In the lab, Na3AlAs2 (Ibam) shows a density of 2.8 g/cm³ (orthorhombic, calculated from lattice parameters, X-ray). Calculations on Na3AlAs2 (Ibam) with DFT (r2SCAN) yield a density of 2.82 g/cm3, a formation energy ΔE_cp relative to the most competing phases of -42 meV atom⁻¹ and a cohesive energy E_c of 2.76 eV/atom.